r2SCAN+rVV10 run on monoclinic Sn2AgSb3 (20-1) surface [Cc, #9] finished: surface energy = 0.6 J/m²
DFT-r2SCAN run on Hf2Ni3Si [P63/mmc], (21-30) surface, no spin finished: surface energy = 2.4 J/m²
DFT-r2SCAN run on trigonal Ti2Fe4O9 (10-14) surface [P-3, #147] finished: surface energy = 1.0 J/m²
DFT-r2SCAN run on B2O3-II (100) surface finished: surface energy = 0.8 J/m² [expt.: B2O3 (phase not stated): mean surface energy 0.096 J/m² (solid)]
DFT-r2SCAN run on Zn27O26S [F-43m], (110) surface finished: surface energy = 1.0 J/m²
DFT-r2SCAN run on orthorhombic IrMnY (211) surface [Imma, #74] finished: surface energy = 1.6 J/m²
DFT-r2SCAN run on hexagonal Zn3YP3 (0001) surface [P6_3/mmc, #194] (remark: may be polar) finished: surface energy = 0.7 J/m²
DFT-r2SCAN run on rhombohedral Co7Mn2Er3 (0001) surface [R-3m, #166] finished: surface energy = 1.8 J/m²
DFT-r2SCAN run on rhombohedral CuPt3Y2 (12-32) surface [R-3m, #166] finished: surface energy = 1.6 J/m²
r2SCAN+rVV10 run on tetragonal InPb2I5 (101) surface [I4/mcm, #140] finished: surface energy = 0.2 J/m²
r2SCAN+rVV10 run on hexagonal SnTi4C3 (10-12) surface [P6_3/mmc, #194] finished: surface energy = 2.3 J/m²
r2SCAN+rVV10 run on tetragonal La2SbTe3 (112) surface [P4/nmm, #129] finished: surface energy = 0.6 J/m²
DFT-r2SCAN run on monoclinic Ta12Bi3SbO36 (100) surface [Cm, #8] finished: surface energy = 0.9 J/m²
DFT (LDA) run on tetragonal Ti2BaAs2O (113) surface [P4/mmm, #123] finished: surface energy = 1.1 J/m²
DFT-r2SCAN run on orthorhombic AgPt5Sc6 (123) surface [Immm, #71] finished: surface energy = 1.3 J/m²
DFT-r2SCAN run on orthorhombic Th5Gd (010) surface [Cmmm, #65] finished: surface energy = 1.1 J/m²